Calculated properties

transition-state theory on rev-vdW-DF2//r2SCAN+rVV10 run on non-crystalline HfO2 with 6.7 surface OH groups per square nanometer, reaction Ge2H6 → Ge2H5* + H* (with the H going to the surface's O), 1.19 nm² slab cell, gas phase at 10 Pa (remark: this method missed its lab check on sticking probabilities; one patch of a glass that a learned potential made; other bonds change too; with estimated vibrations) finished: log10(k/s⁻¹) from the adsorbed state at 250 °C = 5.3